Computed values

r2SCAN+rVV10 gives a loss peak (mostly the O-H stretch of weakly hydrogen-bonded OH bonded to Si; the lower in wavenumber of 2 such) in the infrared difference spectrum (after less before, reacting groups only, field normal to the surface, 20 cm-1 line width) of the step O-H* + SiPh(OMe)3 → O-SiPh(OMe)2* + MeOH on hydroxylated α-cristobalite SiO2(101) (single silanols, 4.9 OH/nm²) (cell area 1.6 nm²) (remark: not checked against measurements; the product may have lower forms) an IR int. loss (normalized per cell, height-matched single line) of 37 km/mol.